DFT results

Crystal & Space group & Functional & Average DOS within approximately ±0.2 eV of the Fermi level [states/eV per atom] \\
\hline
Ca4Ag2ZnGa & R-3m, No. 166 & GAM & 0.586 \\